When S(O) (next to 3 Cr and 2 Mg) in MgCr2O4 (space group Cmcm) (sublattice concentration 1/24) is calculated with PBEsol (remark: not the ground state), the net spin magnetization integrated over the cell is 36 Bohr magnetons and the highest spin moment of any atom is 2.524 Bohr magnetons.

We ran PBEsol on neutral V(Mo) in YMoN3 (space group Ama2) (30 atoms per supercell) and found that its net spin magnetization integrated over the cell is 2 Bohr magnetons and its highest spin moment of any atom is 0.364 Bohr magnetons.

We ran r2SCAN+rVV10 on Br substituting for O (site 4 of 5) in LiHFeAsO5 (space group P-1) (1 in 20) (remark: not the ground state) and found that its net spin magnetization integrated over the cell is 19 Bohr magnetons and its highest spin moment of any atom is 4.062 Bohr magnetons.

When O(N) (next to 1 Ge and 3 Si) in ordered Sn0.5GeSi1.5N4 (space group R-3m) (sublattice concentration 1/16) is calculated with r²SCAN, the net spin magnetization integrated over the cell is 0.999 Bohr magnetons and the highest spin moment of any atom is 0.178 Bohr magnetons.

We ran r²SCAN on Pb(P) (4-fold site) in MgP4 (space group P-1) (sublattice concentration 1/24) and found that its net spin magnetization integrated over the cell is 1 Bohr magnetons and its highest spin moment of any atom is 0.182 Bohr magnetons.

When Hf(V) (site 1 of 2) in SrNb2V2O11 (space group Cm) (sublattice concentration 1/4) is calculated with r2SCAN+D3(BJ), the net spin magnetization integrated over the cell is 1 Bohr magnetons and the highest spin moment of any atom is 0.770 Bohr magnetons.

When a neutral At-on-Te antisite in Rb2TeAt6 (space group I4/m) (36-atom cell) is calculated with LDA (remark: doubtful: the moment doesn't fit the electron count, so bands are partly filled on this k-mesh), the net spin magnetization integrated over the cell is 0.774 Bohr magnetons and the highest spin moment of any atom is 0.249 Bohr magnetons.

We ran PBEsol on Cu(Ti) in TiO2-II (space group Pbcn) (6.25% Cu doping) and found that its net spin magnetization integrated over the cell is 1 Bohr magnetons and its highest spin moment of any atom is 0.418 Bohr magnetons.